Simulation summary

harmonic transition-state theory on optB88-vdW//rev-vdW-DF2 run on surface reaction CH₃CH₂CHCH₂_ads → CH₃CHCHCH₂_ads + H_ads on single-crystal Ir(111) (remark: the same calculation in rev-vdW-DF2 missed its lab check on barriers) finished: log10 kf(200 °C) in s⁻¹ = 7.9, log10 kf(300 °C) in s⁻¹ = 8.8, log10 kf(400 °C) in s⁻¹ = 9.4, log10(k_rev/s⁻¹) at 300 °C, per site at unit coverages = 4.4, common logarithm of the reaction probability per molecule striking the surface from the gas at 300 °C = 0.0
harmonic transition-state theory on optB88-vdW//rev-vdW-DF2 run on the reaction CHCO* → CHC* + O* on Ru(10-11) (remark: the same calculation in rev-vdW-DF2 missed its lab check on barriers) finished: log10 kf(200 °C) in s⁻¹ = 5.4, log10 kf(300 °C) in s⁻¹ = 6.7, log10 kf(400 °C) in s⁻¹ = 7.7, log10(k_rev/s⁻¹) at 300 °C, per site at unit coverages = -1.6
harmonic transition-state theory on r2SCAN+rVV10//rev-vdW-DF2 run on C–C bond cleavage in star-shaped C4* to give CCC* + C* on the Si-terminated TaSi₂(101̄2) surface, star-C4: three bare carbon atoms around a fourth (remark: the same calculation in rev-vdW-DF2 missed its lab check on barriers; the surface itself rearranges) finished: log10 kf(200 °C) in s⁻¹ = 3.4, log10 kf(300 °C) in s⁻¹ = 5.1, log10 kf(400 °C) in s⁻¹ = 6.4
harmonic transition-state theory on RPBE//rev-vdW-DF2 run on the reaction Mo(N(CH3)2)3N* → Mo(N(CH3)2)3* + N* on Mo/N-terminated β-Mo2N(001) (remark: no saddle, as the path falls straight to the products) finished: log10 kf(200 °C) in s⁻¹ = 2.3, log10 kf(300 °C) in s⁻¹ = 4.1, log10 kf(400 °C) in s⁻¹ = 5.4, log10(k_rev/s⁻¹) at 300 °C, per site at unit coverages = 3.7
harmonic transition-state theory on rev-vdW-DF2 run on cyclo[CH₂CH₂CH₂CH₂CH₂]_ads → cyclo[CH₂CH₂CH₂CH₂CH]_ads + H_ads at the Al/Sc-terminated Al₃Sc(111) surface (remark: this method missed its lab check on barriers) finished: log10 kf(200 °C) in s⁻¹ = 2.9, log10 kf(300 °C) in s⁻¹ = 4.6, log10 kf(400 °C) in s⁻¹ = 5.7, log10(k_rev/s⁻¹) at 300 °C, per site at unit coverages = 5.2, common logarithm of the reaction probability per molecule striking the surface from the gas at 300 °C = -7.9
harmonic transition-state theory on rev-vdW-DF2 run on the reaction CH3N* → CH3* + N* on Si-terminated C54-TiSi2(111) (remark: this method missed its lab check on barriers) finished: log10 kf(200 °C) in s⁻¹ = -1.7, log10 kf(300 °C) in s⁻¹ = 1.0, log10 kf(400 °C) in s⁻¹ = 3.0
harmonic transition-state theory on RPBE//rev-vdW-DF2 run on the reaction CH2OH* → HCHO* + H* on Mo(111) finished: log10 kf(200 °C) in s⁻¹ = 9.5, log10 kf(300 °C) in s⁻¹ = 10.1, log10 kf(400 °C) in s⁻¹ = 10.6, log10(k_rev/s⁻¹) at 300 °C, per site at unit coverages = 1.3
harmonic transition-state theory on rev-vdW-DF2 run on cleavage of cyclo[CH(SiH₃)CHCHCHCH]* to give C5H5* and SiH₃* over Si-terminated PtSi(011) (unit cell with b < a < c) (remark: this method missed its lab check on barriers) finished: log10 kf(200 °C) in s⁻¹ = -2.3, log10 kf(300 °C) in s⁻¹ = 0.5, log10 kf(400 °C) in s⁻¹ = 2.4, log10(k_rev/s⁻¹) at 300 °C, per site at unit coverages = -1.2, common logarithm of the reaction probability per molecule striking the surface from the gas at 300 °C = -0.9
harmonic transition-state theory on RPBE//rev-vdW-DF2 run on fragmentation CHNH₂(a) → NH₂(a) + CH(a) on (101̄1)-oriented ε-TaN with nitrogen termination finished: log10 kf(200 °C) in s⁻¹ = 9.6, log10 kf(300 °C) in s⁻¹ = 10.3, log10 kf(400 °C) in s⁻¹ = 10.7, log10(k_rev/s⁻¹) at 300 °C, per site at unit coverages = -3.6
harmonic transition-state theory on rev-vdW-DF2 run on reaction MoCp2* + H* → Mo(Cp)* + CpH* on Mo/Si-terminated tetragonal MoSi2(110) (remark: this method missed its lab check on barriers; the saddle is only one stage's, and another may be higher; DFT didn't follow the whole path) finished: log10 of the forward rate constant in s⁻¹ at 200 °C, per site at unit coverages = -3.0, log10 of the forward rate constant in s⁻¹ at 300 °C, per site at unit coverages = -0.2, log10 of the forward rate constant in s⁻¹ at 400 °C, per site at unit coverages = 1.8, log10(k_rev/s⁻¹) at 300 °C, per site at unit coverages = -1.2
harmonic transition-state theory on r2SCAN+rVV10//rev-vdW-DF2 run on reaction Al(CH3CH(CH2)CH3)3* + TiCpCl3* → Al(CH3CH(CH2)CH3)3Cl* + TiCpCl2* on Al-terminated Al3Ti(110) (remark: the same calculation in rev-vdW-DF2 missed its lab check on barriers; may include the slab's own magnetism; only an estimate, as no saddle converged) finished: log10 of the forward rate constant in s⁻¹ at 200 °C, per site at unit coverages = 7.4, log10 of the forward rate constant in s⁻¹ at 300 °C, per site at unit coverages = 8.1, log10 of the forward rate constant in s⁻¹ at 400 °C, per site at unit coverages = 8.6, log10(k_rev/s⁻¹) at 300 °C, per site at unit coverages = 0.3
harmonic transition-state theory on optB88-vdW//rev-vdW-DF2 run on SiIOC(CH₃)(CHC(CH₃)(O))(ads) → acac(ads) + SiI(ads) on NiSi(111) (Ni/Si-terminated), acac: acetylacetonate (remark: the same calculation in rev-vdW-DF2 missed its lab check on barriers; the barrier may be too low, as DFT didn't follow the whole path) finished: log10 kf(200 °C) in s⁻¹ = 8.0, log10 kf(300 °C) in s⁻¹ = 9.1, log10 kf(400 °C) in s⁻¹ = 9.9, log10(k_rev/s⁻¹) at 300 °C, per site at unit coverages = 3.6
harmonic transition-state theory on rev-vdW-DF2 run on surface dissociation step H₂(ad) → 2 H(ad) on rhodium(111) with a pre-existing oxygen coverage of 11.9 atoms per nm², 1.01 nm² cell (remark: this method missed its lab check on clean surfaces' barriers) finished: log10 kf(200 °C) in s⁻¹ = 11.4, log10 kf(300 °C) in s⁻¹ = 11.7, log10 kf(400 °C) in s⁻¹ = 11.8, log10(k_rev/s⁻¹) at 300 °C, per site at unit coverages = 11.0, decadic logarithm of the reactive sticking coefficient at 300 °C in the absence of blocking by the layer = -2.4
harmonic transition-state theory on rev-vdW-DF2 run on reaction TiCpCl2* → TiCl2* + (Cp)* on N/Ti-terminated TiN(100) (remark: this method missed its lab check on barriers; DFT didn't follow the whole path) finished: log10 kf(200 °C) in s⁻¹ = 1.0, log10 kf(300 °C) in s⁻¹ = 3.3, log10 kf(400 °C) in s⁻¹ = 4.8, log10(k_rev/s⁻¹) at 300 °C, per site at unit coverages = 11.0
harmonic transition-state theory on rev-vdW-DF2 run on the reaction Al(N(CH3)2)3I* → Al(N(CH3)2)3* + I* on Al-terminated γ-TiAl(110) (remark: this method missed its lab check on barriers) finished: log10 kf(200 °C) in s⁻¹ = 4.9, log10 kf(300 °C) in s⁻¹ = 6.4, log10 kf(400 °C) in s⁻¹ = 7.5, log10(k_rev/s⁻¹) at 300 °C, per site at unit coverages = 3.4
harmonic transition-state theory on optB88-vdW//rev-vdW-DF2 run on the reaction Al(CH3CH(CH2)CH3)(Me-amd)* → Al(CH3CH(CH2)CH3)* + Me-amd* on Al-terminated θ-CuAl2(001), Me-amd: N,N'-dimethylacetamidinate (remark: the same calculation in rev-vdW-DF2 missed its lab check on barriers; the saddle has no imaginary mode on a rigid slab; DFT didn't follow the whole path) finished: log10 kf(200 °C) in s⁻¹ = 4.5, log10 kf(300 °C) in s⁻¹ = 5.9, log10 kf(400 °C) in s⁻¹ = 7.0, log10(k_rev/s⁻¹) at 300 °C, per site at unit coverages = 6.6
harmonic transition-state theory on optB88-vdW//rev-vdW-DF2 run on bond-breaking step that turns adsorbed CH₄ into adsorbed CH₃ plus hydrogen adatom on Co/Si-terminated CoSi(100) (remark: the same calculation in rev-vdW-DF2 missed its lab check on barriers) finished: log10 kf(200 °C) in s⁻¹ = 4.4, log10 kf(300 °C) in s⁻¹ = 5.6, log10 kf(400 °C) in s⁻¹ = 6.4, log10(k_rev/s⁻¹) at 300 °C, per site at unit coverages = 8.8, common logarithm of the reaction probability per molecule striking the surface from the gas at 300 °C = -6.0
harmonic transition-state theory on r2SCAN+rVV10//rev-vdW-DF2 run on C–C bond cleavage in star-shaped C4* to give CCC* + C* on the Si-terminated CoSi₂(111) surface, star-C4: three bare carbon atoms around a fourth (remark: the same calculation in rev-vdW-DF2 missed its lab check on barriers; the surface itself rearranges) finished: log10 kf(200 °C) in s⁻¹ = -1.0, log10 kf(300 °C) in s⁻¹ = 1.5, log10 kf(400 °C) in s⁻¹ = 3.3
harmonic transition-state theory on r2SCAN+rVV10//rev-vdW-DF2 run on elementary step CH₃CH(CH)NC(CH₃)N* + O* → CH₃CH(C)NC(CH₃)N* + OH* on Co(0001) (remark: the same calculation in rev-vdW-DF2 missed its lab check on barriers) finished: log10 of the forward rate constant in s⁻¹ at 200 °C, per site at unit coverages = 0.3, log10 of the forward rate constant in s⁻¹ at 300 °C, per site at unit coverages = 2.6, log10 of the forward rate constant in s⁻¹ at 400 °C, per site at unit coverages = 4.2, log10(k_rev/s⁻¹) at 300 °C, per site at unit coverages = 6.8
harmonic transition-state theory on optB88-vdW//rev-vdW-DF2 run on elementary step CH₃CN* + O* → CH₂CN* + OH* on Ni(111) (remark: the same calculation in rev-vdW-DF2 missed its lab check on barriers) finished: log10 of the forward rate constant in s⁻¹ at 200 °C, per site at unit coverages = 0.3, log10 of the forward rate constant in s⁻¹ at 300 °C, per site at unit coverages = 2.4, log10 of the forward rate constant in s⁻¹ at 400 °C, per site at unit coverages = 4.0, log10(k_rev/s⁻¹) at 300 °C, per site at unit coverages = 6.9
harmonic transition-state theory on r2SCAN+rVV10//rev-vdW-DF2 run on loss of the N(CH₃)₂ ligand from adsorbed Al(N(CH₃)₂)(Cp) to form surface-bound Al(Cp) and N(CH₃)₂ species on Al/Ir-terminated IrAl(110) (remark: the same calculation in rev-vdW-DF2 missed its lab check on barriers; the barrier may be far too high, as the path may not begin at the reactant's lowest pose) finished: log10 kf(200 °C) in s⁻¹ = -1.8, log10 kf(300 °C) in s⁻¹ = 0.9, log10 kf(400 °C) in s⁻¹ = 2.8, log10(k_rev/s⁻¹) at 300 °C, per site at unit coverages = 5.3
harmonic transition-state theory on r2SCAN+rVV10//rev-vdW-DF2 run on SiH₄* + F* → SiH₃* + HF* on Si-terminated NbSi₂(101̄2) (remark: the same calculation in rev-vdW-DF2 missed its lab check on barriers) finished: log10 of the forward rate constant in s⁻¹ at 200 °C, per site at unit coverages = -4.3, log10 of the forward rate constant in s⁻¹ at 300 °C, per site at unit coverages = -1.1, log10 of the forward rate constant in s⁻¹ at 400 °C, per site at unit coverages = 1.1, log10(k_rev/s⁻¹) at 300 °C, per site at unit coverages = 7.0
harmonic transition-state theory on optB88-vdW//rev-vdW-DF2 run on reaction RuF* + H* → Ru* + HF* on Al-terminated RuAl(100) (remark: the same calculation in rev-vdW-DF2 missed its lab check on barriers; an earlier saddle may be higher) finished: log10 of the forward rate constant in s⁻¹ at 200 °C, per site at unit coverages = -2.3, log10 of the forward rate constant in s⁻¹ at 300 °C, per site at unit coverages = 0.4, log10 of the forward rate constant in s⁻¹ at 400 °C, per site at unit coverages = 2.2, log10(k_rev/s⁻¹) at 300 °C, per site at unit coverages = 11.0
harmonic transition-state theory on optB88-vdW//rev-vdW-DF2 run on SiH₂* dissociation to SiH* + H* on Si-terminated IrSi(011) (cell axes ordered b < a < c) (remark: the same calculation in rev-vdW-DF2 missed its lab check on barriers; no saddle, as the path falls straight to the products) finished: log10 kf(200 °C) in s⁻¹ = 7.1, log10 kf(300 °C) in s⁻¹ = 8.1, log10 kf(400 °C) in s⁻¹ = 8.7, log10(k_rev/s⁻¹) at 300 °C, per site at unit coverages = 8.9
harmonic transition-state theory on RPBE//rev-vdW-DF2 run on cyclo[C(CH₂CH₃)CH₂CH₂CH₂CH]_ads → cyclo[C(CH₂CH₃)CH₂CH₂CHCH]_ads + H_ads at the Al/Co-terminated CoAl(110) surface (remark: the reactant is unbound in this method, so this means little) finished: log10 kf(200 °C) in s⁻¹ = 9.7, log10 kf(300 °C) in s⁻¹ = 10.3, log10 kf(400 °C) in s⁻¹ = 10.7
harmonic transition-state theory on RPBE//rev-vdW-DF2 run on reaction Rh(CH3C(O)CHC(CH2)O)* → Rh* + CH3C(O)CHC(CH2)O* on Si-terminated MnP-type RhSi(011) (axes b < a < c) finished: log10 kf(200 °C) in s⁻¹ = 1.6, log10 kf(300 °C) in s⁻¹ = 3.5, log10 kf(400 °C) in s⁻¹ = 4.9, log10(k_rev/s⁻¹) at 300 °C, per site at unit coverages = 5.9